1. GeSn2N4 in Pm: PBE (remark: doubtful) hole effective mass (harmonic mean over directions) 2.346 m0
2. YIn5N6 in P2/m, in the YSc5N6 lattice: PBEsol (remark: doubtful) hole effective mass (harmonic mean over directions) 0.419 m0
3. NbW2ReS8 in Pmm2, uniaxial strain ε = -0.8% along [001]: GFN1-xTB (tight binding) (remark: doubtful: it relaxed to a cell whose proportions differ from the given one's by over 8%) hole effective mass (harmonic mean over directions) 1.269 m0, energy difference ΔE with respect to the unstrained lattice 0.522 meV/atom, longitudinal stress in uniaxial tension (+) or compression (−) -1.290 GPa
4. Al4TeSeS2 in P3m1: LDA (remark: doubtful: the gap is so narrow that the bands may be inverted) hole effective mass (harmonic mean over directions) 0.297 m0
5. TiSiC2 in P3m1: PBE hole effective mass (harmonic mean over directions) 0.764 m0
6. InAl3O6 in R3: r²SCAN hole effective mass (harmonic mean over directions) 2.121 m0
7. rhombohedral CdSnO3, uniaxial strain ε = +3% along [0001]: GLLB-SC (remark: doubtful) hole effective mass (harmonic mean over directions) 3.212 m0
8. K3SbNb2O9 in P4/mmm: LDA hole effective mass (harmonic mean over directions) 1.401 m0
9. HfZrSi2O8 in I-4m2, -4.5% biaxial strain in the (110) plane: PBEsol hole effective mass (harmonic mean over directions) 2.658 m0, average in-plane stress (tensile positive) -16.34 GPa
10. ScCdInO4 in Imma, uniaxial strain ε = -1.5% along [100]: PBE (remark: doubtful) hole effective mass (harmonic mean over directions) 2.879 m0
11. Al2B3N3P2 in Cm, under 5 GPa: LDA hole effective mass (harmonic mean over directions) 0.450 m0
12. BaHgS2 in R-3m: r²SCAN hole effective mass (harmonic mean over directions) 0.844 m0, second-order elastic constant C11 29.56 GPa, second-order elastic constant C12 19.02 GPa, second-order elastic constant C13 24.65 GPa, second-order elastic constant C33 70.28 GPa
13. Mg3ZnSe4 in P-43m: PBEsol hole effective mass (harmonic mean over directions) 0.415 m0, Voigt–Reuss–Hill shear modulus 17.23 GPa, Young's modulus E in the Hill approximation 46.47 GPa, second-order elastic constant C11 64.74 GPa, second-order elastic constant C12 44.48 GPa
14. cubic pyrochlore Pb2Ta2O7: PBE (remark: doubtful) hole effective mass (harmonic mean over directions) 2.153 m0
15. Cd2TiSnO6 in R3: PBEsol hole effective mass (harmonic mean over directions) 1.243 m0
16. HfTi2SiO8 in C2/m, biaxially strained by -1% in the (001) plane: PBE hole effective mass (harmonic mean over directions) 2.861 m0, energy difference ΔE with respect to the unstrained lattice 2.512 meV/atom, average in-plane stress (tensile positive) -3.620 GPa
17. thortveitite-type In2Ge2O7 in C2/m: PBEsol hole effective mass (harmonic mean over directions) 1.227 m0
18. Cs2AgGaCl6 in P-3m1, +1.6% uniaxial strain along [0001]: PBE+D3(BJ) (remark: doubtful) hole effective mass (harmonic mean over directions) 4.197 m0
19. Li2Cu2SeTe in P4mm: PBEsol (remark: doubtful) hole effective mass (harmonic mean over directions) 0.292 m0
20. InMnF3 in R3m: PBE (remark: doubtful) hole effective mass (harmonic mean over directions) 1.431 m0
21. InGaAlN3 in P63mc: LDA hole effective mass (harmonic mean over directions) 0.476 m0
22. GaAl2BN4 in Cm: LDA hole effective mass (harmonic mean over directions) 0.793 m0
23. Al3P2As in P3m1: PBE hole effective mass (harmonic mean over directions) 0.307 m0
24. ZnSnO3 in R32: PBEsol+D3 hole effective mass (harmonic mean over directions) 1.613 m0
25. LiBiBr4, nanosheet, under an in-plane biaxial strain of +0.5%: PBE hole effective mass (harmonic mean over directions) 1.197 m0, energy difference ΔE with respect to the unstrained lattice 0.142 meV/atom, mean normal membrane stress (tension positive) 0.107 N/m
26. chalcopyrite MgGeAs2: WC hole effective mass (harmonic mean over directions) 0.110 m0, Voigt–Reuss–Hill shear modulus 23.74 GPa, Young's modulus E in the Hill approximation 62.22 GPa, second-order elastic constant C11 82.04 GPa, second-order elastic constant C12 41.28 GPa
27. MgZnO2 in P3m1, +2% (10-10) biaxial strain, out-of-plane dimension fixed: PBE (remark: doubtful) hole effective mass (harmonic mean over directions) 0.743 m0
28. PbSrSn2O6 in I-42m: PBE (remark: doubtful) hole effective mass (harmonic mean over directions) 1.508 m0
29. W2Mo2S5Se3 in Pm, uniaxial strain ε = +1.2% along [100]: PBE+D3(BJ) hole effective mass (harmonic mean over directions) 0.759 m0, energy difference ΔE with respect to the unstrained lattice 1.608 meV/atom, longitudinal stress in uniaxial tension (+) or compression (−) 2.425 GPa
30. CaH2O2, sheet: PBEsol hole effective mass (harmonic mean over directions) 1.252 m0
31. Pb2YInSe5 in Cmc21: PBEsol hole effective mass (harmonic mean over directions) 0.408 m0
32. NaYOS in Pmm2: PBE (remark: doubtful) hole effective mass (harmonic mean over directions) 1.112 m0